Calculated properties

Formula  Symmetry  System  Theory  Energy relative to the unstrained cell [meV/atom]  Mean in-plane stress, positive in tension [GPa]
Pb$_{2}$Cd$_{3}$S$_{4}$Se  No. 44  +0.75% (001) biaxial strain  PET-MAD-S 1.6+D3(BJ) (machine-learned potential)  0.275  0.197
W$_{2}$MoO$_{9}$  No. 65  +1.2% (001) biaxial strain  PET-OMat-S (machine-learned potential)  5.815  4.898